Calculated properties

Calculations on TiPd2Zn (space group P4/mmm) with optB86b-vdW yield a mean density of states in a window of roughly ±0.2 eV centred on EF of 0.948 states/eV per atom and a mean carrier speed at the Fermi energy of 2.662 10⁵ m/s. With DFT-PBEsol, we obtain for YLuHgO2 (space group I4mm) a mean density of states in a window of roughly ±0.2 eV centred on EF of 0.221 states/eV per atom, a Hill shear modulus of 38.48 GPa, a Hill Young's modulus EH of 100.2 GPa, an elastic modulus C11 of 155.9 GPa, an elastic modulus C12 of 78.16 GPa and an elastic modulus C13 of 51.35 GPa. Calculations on WMoSn (space group I4/mmm) (ε_biax = -0.5% in the (001) plane) with revTPSS yield a mean density of states in a window of roughly ±0.2 eV centred on EF of 0.335 states/eV per atom. With r2SCAN+SOC, we obtain for Hf2ZrTiSi2 (space group Fmm2) a mean density of states in a window of roughly ±0.2 eV centred on EF of 0.420 states/eV per atom. Calculations on CaAuSb (space group P63mc) (+1.2% uniaxial strain along [1-100]) with DFT-r2SCAN yield a mean density of states in a window of roughly ±0.2 eV centred on EF of 0.038 states/eV per atom, an energy difference ΔE with respect to the unstrained lattice of 1.057 meV atom⁻¹ and an axial stress under uniaxial loading (tensile positive) of 1.129 GPa. With WC, we obtain for Zr2AlIn (space group Pmmm) a mean density of states in a window of roughly ±0.2 eV centred on EF of 0.747 states/eV per atom and a mean carrier speed at the Fermi energy of 3.941 10⁵ m/s. With TPSS, we obtain for Rh3Co (space group Pm-3m) a mean density of states in a window of roughly ±0.2 eV centred on EF of 1.321 states/eV per atom, a mean carrier speed at the Fermi energy of 3.770 10⁵ m/s, a spin polarization P close to the Fermi level of -16.41 % and a maximum site-projected spin moment of 1.947 μ_B. Calculations on Zr3MoAu2 (space group P4/mmm) with DFT-HSE06 yield a mean density of states in a window of roughly ±0.2 eV centred on EF of 0.815 states/eV per atom. With HISS, we obtain for TiCoNiAl (space group Pmmm) a mean density of states in a window of roughly ±0.2 eV centred on EF of 0.409 states/eV per atom and a mean carrier speed at the Fermi energy of 5.131 10⁵ m/s. Calculations on Ti4AlC2S (space group P-6m2) with r2SCAN-L yield a mean density of states in a window of roughly ±0.2 eV centred on EF of 0.295 states/eV per atom. Calculations on Ge3C (space group R-3m) with LAK yield a mean density of states in a window of roughly ±0.2 eV centred on EF of 0.046 states/eV per atom. Calculations on TiVCSi (space group Pmm2) with DFT-HSE06 yield a mean density of states in a window of roughly ±0.2 eV centred on EF of 0.376 states/eV per atom. With DFT-r2SCAN, we obtain for Zr2N2Te (space group P6_3/mmc) (ε_biax = -2% in the (0001) plane) a mean density of states in a window of roughly ±0.2 eV centred on EF of 0.105 states/eV per atom, an energy difference ΔE with respect to the unstrained lattice of 13.08 meV atom⁻¹ and a mean in-plane stress (negative in compression) of -6.441 GPa. Calculations on Pt2GeSi (space group Cm) with DFT-PBEsol yield a mean density of states in a window of roughly ±0.2 eV centred on EF of 0.317 states/eV per atom, a Hill shear modulus of 22.70 GPa, a Hill Young's modulus EH of 65.11 GPa, a free-carrier plasma energy averaged over all directions of 7.867 eV, a directionally averaged resistivity–mean free path product of 9.016 10⁻¹⁶ Ω m² and a Hill-averaged Poisson ratio of 0.434. With mBEEF, we obtain for Y2LaInO (space group P4/mmm) (in the Y2ScInO lattice) a mean density of states in a window of roughly ±0.2 eV centred on EF of 0.505 states/eV per atom. With r2SCAN+SOC, we obtain for PtIr2Cu3 (space group P-6m2) (ε_biax = +2.25% in the (0001) plane) a mean density of states in a window of roughly ±0.2 eV centred on EF of 1.058 states/eV per atom and a mean in-plane stress (negative in compression) of 9.458 GPa.